Simulation summary

formula	space group	functional	softest optical mode frequency at q = 0 (negative if unstable) [1/cm]
N5ScZr4	I4/m, No. 87	PET-MAD-S 1.6 (machine-learned potential)	167.5
Zr3Ti3SiAs2	P-62m	GGA-PBEsol	144.9
IrPtSi	F-43m, No. 216	PET-OMAD-S (machine-learned potential)	185.6
GaMgRu	I4mm, No. 107	PET-MAD-S 1.6 (machine-learned potential)	174.6